Simulation summary

compound  case  method  remark  isotropic hyperfine parameter a for zirconium-91 [MHz]
m-ZrO2  tungsten at the zirconium position, charge 0, spin 1, about C1 symmetry, nucleus: Zr with 7 O at 2.05 to 2.28 Å, 3.44 Å from the atom with the most spin  r²SCAN on HSE06 geometries  hardly checked against measurements for such a metal; the isotropic part is numerically unsure by about 3 MHz; the isotropic part lacks core polarization; in a test radical the isotropic part was over 25% off the all-electron value  -3.97